Calculated properties

crystal & space group & system & method & remark & ¹⁷O Fermi contact term [MHz] & b(¹⁷O) in A∥ = a + 2b [MHz] & ¹⁷O nuclear quadrupole coupling e²Qq/h [MHz] & integrated spin magnetization in the atom's Voronoi volume [electrons] \\
\hline
IGZO (InGaZnO4) & P2/m, No. 10 & complex of the fluorine interstitial and the fluorine interstitial, Ga and Zn ordered in rows, charge -1, spin 1/2, about Cs symmetry, nucleus: O with 2 Ga at 1.91 Å and 1 Zn at 2.24 Å, part of the defect and with the most spin & DD-PBE0 on HSE06 geometries & this charge is never the stable one & -42.8 & -122 & -13.9 & 0.802 \\
alpha-quartz silica & P3_221, No. 154 & iridium substituting for silicon, charge 0, spin 3/2, about C1 symmetry, nucleus: O with 1 Si at 1.61 Å and 1 Ir at 1.84 Å, part of the defect, 1.84 Å from the atom with the most spin & PBEsol on HSE06 geometries & - & -2.84 & 7.28 & -4.54 & 0.288 \\